Computed values

Compound  System  Method  Remark  Result
InGaZnO4 (amorphous, 6.9 surface OH per nm²)  O atom (in C10H14InO4; bonded to C and In; accepting an H bond from O; one of 4 alike) of the adsorbed product of the step O-H* + In(acac)3 → O-In(acac)2* + Hacac, surface coverage 0.86 nm⁻²  HSE06 ΔSCF on r2SCAN+rVV10 geometries  its lab check passed, but had no case like this; one small patch, and a learned potential made the glass; the surface is metastable, as it has a lower form; the product may have lower forms  binding energy Eb of the oxygen 1s level with respect to the vacuum level of the surface without adsorbates (calibrated to one measured line) 536.43 eV; O 1s relative binding energy (substrate line set to zero) 1.89 eV
pristine monoclinic HfO2(001)  surface O atom (bonded to H and Hf; 0.5 Å above the adsorbate-free surface's top heavy atom) beside reacted EtOH (split into C2H5O (on Hf) and H (on O)), surface coverage 0.95 nm⁻²  HSE06 ΔSCF on r2SCAN+rVV10 geometries  its lab check passed, but had no case like this; the surface is metastable, as it has a lower form; other products may be lower  binding energy Eb of the oxygen 1s level with respect to the vacuum level of the surface without adsorbates (calibrated to one measured line) 536.65 eV; O 1s relative binding energy (substrate line set to zero) 0.60 eV
low-cristobalite SiO2 (101) facet terminated by single silanols at 4.9/nm²  surface O atom (bonded to Si, and to Ga of the adsorbate; 0.3 Å below the adsorbate-free surface's top heavy atom) beside the adsorbed product of the step O-GaEt2* + H2O → O-GaEt(OH)* + C2H6 (earlier: GaEt3 binds at O-H and loses Et as C2H6), surface coverage 0.61 nm⁻²  PBEsol ΔSCF on r2SCAN+rVV10 geometries  its lab check passed, but had no case like this; the product may have lower forms  binding energy Eb of the oxygen 1s level with respect to the vacuum level of the surface without adsorbates (calibrated to one measured line) 536.68 eV; O 1s relative binding energy (substrate line set to zero) -1.26 eV
OH-terminated m-ZrO2(-111) (4.5 bridging OH nm⁻²)  surface O atom (bonded to 2 Zr, and to Si of the adsorbate; 0.3 Å below the adsorbate-free surface's top heavy atom) beside the adsorbed product of the step O-H* + SiH2(NEt2)2 → O-SiH2(NEt2)* + HNEt2, surface coverage 0.75 nm⁻²  PBEsol ΔSCF on r2SCAN+rVV10 geometries  its lab check passed, but had no case like this; the product may have lower forms  binding energy Eb of the oxygen 1s level with respect to the vacuum level of the surface without adsorbates (calibrated to one measured line) 535.70 eV; O 1s relative binding energy (substrate line set to zero) 0.87 eV
0.25 ML O(hcp)/Ru(0001)-(2×2)  surface O atom (bonded to 3 Ru, and to W of the adsorbate; level with the adsorbate-free surface's top heavy atom) beside reacted WOCl4 (split into Cl3OW (on O and Ru) and Cl (on Ru)), surface coverage 0.99 nm⁻²  PBEsol ΔSCF on r2SCAN+rVV10 geometries  its lab check passed, but had no case like this; other products may be lower  O 1s BE (vs. EF, one-point calibration to experiment) 530.76 eV
α-Al2O3 with a hydroxylated (0001) facet carrying terminal OH at 5.1 nm⁻² and bridged OH at 5.1 nm⁻²  surface O atom (bonded to H and Al; level with the surface's top heavy atom; one of 7 alike)  HSE06 ΔSCF on r2SCAN+rVV10 geometries  -  O 1s BE (vs. E_vac, one-point calibration to experiment) 537.01 eV; O 1s relative binding energy (substrate line set to zero) 0.53 eV
amorphous ZrO2 film with TiN(001) top and bottom electrodes  O atom (bonded to 2 Zr at 1.94 to 2.02 Å with an angle of 110°; 3.8 Å into the amorphous ZrO2 from the electrode's outer plane) in a stack  PBEsol ΔSCF on r2SCAN geometries  atoms' shifts narrowly missed their lab check; one small model of the interface; the stack has a lower, rebuilt form; the oxide's binding energies are probably too high  O 1s BE (vs. EF, calibrated to one measured line) 529.95 eV
OH-terminated Si(111) (one OH per surface Si atom)  surface O atom (bonded to Si, and to Si of the adsorbate; level with the adsorbate-free surface's top heavy atom) beside the adsorbed product of the step O-H* + SiMe3(NMe2) → O-SiMe3* + HNMe2, surface coverage 0.87 nm⁻²  PBEsol ΔSCF on r2SCAN+rVV10 geometries  its lab check passed, but had no case like this; an idealized termination; the product may have lower forms  binding energy Eb of the oxygen 1s level with respect to the vacuum level of the surface without adsorbates (calibrated to one measured line) 535.63 eV